crystal	symmetry	theory	E_f [eV/atom]
CaFeOSe	Cmc2_1, #36	DFT-r2SCAN	-1.83
Rb4Pt2AsP	Amm2, #38	r2SCAN+rVV10	-0.53